Simulation summary

Within DFT-HSE06, a neutral Se monovacancy (6-fold site) in tetragonal Sc<sub>6</sub>ZrSe<sub>8</sub> [I4/mmm] (30 atoms per supercell) is found to have a density of states within about 0.4 eV of the Fermi energy of 0.461 states/eV per atom.
Within DFT-PBEsol, CaLa2Zn3 [P4/mmm] is found to have a density of states within about 0.4 eV of the Fermi energy of 0.812 states/eV per atom, a polycrystalline shear modulus in the Voigt-Reuss-Hill approximation of 26.10 GPa, an E<sub>Hill</sub> of 65.72 GPa, a second-order elastic constant C<sub>11</sub> of 65.82 GPa, a second-order elastic constant C<sub>12</sub> of 37.36 GPa and a second-order elastic constant C<sub>13</sub> of 32.91 GPa.
Within DFT-PBEsol, a neutral Hf monovacancy in cubic HfRuRhIn [F-43m] (32 atoms per supercell) is found to have a density of states within about 0.4 eV of the Fermi energy of 0.435 states/eV per atom.
Within SOGGA, a sheet of NbWS2Te2 is found to have a density of states within about 0.4 eV of the Fermi energy of 0.540 states/eV per atom.
Substitutional Ag on the Cu site in tetragonal V<sub>2</sub>PdCu [P4/mmm] (substitution level 1/8) was studied in r2SCAN+SOC, where its density of states within about 0.4 eV of the Fermi energy equals 0.958 states/eV per atom.
orthorhombic MoRh<sub>2</sub>Co [Pmm2] was studied in DFT-r2SCAN, where its density of states within about 0.4 eV of the Fermi energy equals 0.784 states/eV per atom, its spin polarisation in the vicinity of the Fermi level equals -0.96 % and its maximum local spin moment equals 1.422 μ_B.
Within DFT-HSE06, hexagonal Mg<sub>6</sub>YAg<sub>4</sub> [P-6m2] is found to have a density of states within about 0.4 eV of the Fermi energy of 0.372 states/eV per atom.
Within MVS, rhombohedral BaMg<sub>2</sub>Ag<sub>4</sub>Zn [R-3m] is found to have a density of states within about 0.4 eV of the Fermi energy of 0.433 states/eV per atom.
Within BEEF-vdW, monoclinic VCr<sub>4</sub>Mo<sub>2</sub> [C2/m] is found to have a density of states within about 0.4 eV of the Fermi energy of 0.694 states/eV per atom and a mixing energy relative to VMo<sub>6</sub> and VCr<sub>6</sub> in the R-3m structure of 47.80 meV atom⁻¹.
Within HISS, tetragonal Ca<sub>2</sub>Ir<sub>2</sub>GaSi [P4mm] is found to have a density of states within about 0.4 eV of the Fermi energy of 0.313 states/eV per atom.
Substitutional Pb on the Mo site in tetragonal TaMo<sub>2</sub> [I4/mmm] (substitution level 1/18) was studied in DFT-HSE06, where its density of states within about 0.4 eV of the Fermi energy equals 0.464 states/eV per atom.
A neutral Ga-on-Y antisite in tetragonal Y<sub>2</sub>AgCu<sub>4</sub>Ga<sub>3</sub> [P-4m2] (30 atoms per supercell) was studied in DFT-r2SCAN, where its density of states within about 0.4 eV of the Fermi energy equals 0.464 states/eV per atom.